{"formula": "amorphous InGaZnO4 of low density (5.24 g/cm³)", "case": "Zn atom (bonded to 4 O; 2.72 Å from the defect) at an O vacancy holding one H (charge -1; as H on metal; the missing O was bonded to 1 In, 1 Ga and 1 Zn; nearest metals Zn at 1.5 Å, Ga at 1.9 Å, In at 2.2 Å, Zn at 2.7 Å and In at 3.1 Å)", "xc": "r2SCAN meta-GGA", "remark": "not checked against measurements; a learned potential made the glass; metals trap two of the electrons, and in HSE06 such forms are almost never as stable as charge +1; without the cell's charged background, about 0.2 eV higher per unit of positive charge; with the core hole its sign may differ", "initial-state Zn 1s binding-energy shift (relative to its element's mean in the defect-free film) [eV]": -0.14, "initial-state Zn 1s binding-energy shift (relative to the same atom without the defect) [eV]": -0.19}
{"formula": "a-InZnO (In:Zn = 1:2)", "case": "Zn atom (bonded to 4 O; 3.50 Å from the defect) at an O vacancy holding two H (charge +2; as one H on metal and a hydroxyl; the missing O was bonded to 2 In and 2 Zn; nearest metals Zn at 1.9 Å, In at 2.0 Å, In at 2.3 Å, Zn at 3.0 Å and Zn at 3.5 Å)", "xc": "r2SCAN meta-GGA", "remark": "not checked against measurements; a learned potential made the glass; without the cell's charged background, about 0.2 eV higher per unit of positive charge; with the core hole its sign may differ", "initial-state Zn 1s binding-energy shift (relative to its element's mean in the defect-free film) [eV]": 0.27, "initial-state Zn 1s binding-energy shift (relative to the same atom without the defect) [eV]": 0.13}
{"formula": "amorphous multicomponent oxide with In, Ga and Zn cations in a mole ratio of 1:1:4", "case": "Zn atom (bonded to 5 O; to 4 O without the defect; 3.55 Å from the defect) at an O vacancy (charge +2; the missing O was bonded to 1 Ga and 3 Zn; nearest metals Zn at 2.2 Å, Zn at 2.4 Å, Ga at 2.4 Å, Zn at 2.6 Å and Ga at 3.1 Å)", "xc": "r2SCAN meta-GGA", "remark": "not checked against measurements; a learned potential made the glass; without the cell's charged background, about 0.2 eV higher per unit of positive charge; with the core hole its sign may differ", "initial-state Zn 1s binding-energy shift (relative to its element's mean in the defect-free film) [eV]": 0.35, "initial-state Zn 1s binding-energy shift (relative to the same atom without the defect) [eV]": 0.41}
{"formula": "a-InZnO (In:Zn = 1:3)", "case": "Zn atom (bonded to 4 O; 3.45 Å from the defect) at interstitial H (charge -1; as a hydroxyl; nearest metals Zn at 2.4 Å, Zn at 2.4 Å, In at 2.5 Å, In at 2.6 Å and Zn at 3.4 Å)", "xc": "r2SCAN meta-GGA", "remark": "not checked against measurements; a learned potential made the glass; it may ionize in a larger cell; metals trap two of the electrons, and in HSE06 such forms are almost never as stable as charge +1; without the cell's charged background, about 0.2 eV higher per unit of positive charge; with the core hole its sign may differ", "initial-state Zn 1s binding-energy shift (relative to its element's mean in the defect-free film) [eV]": 0.33, "initial-state Zn 1s binding-energy shift (relative to the same atom without the defect) [eV]": 0.21}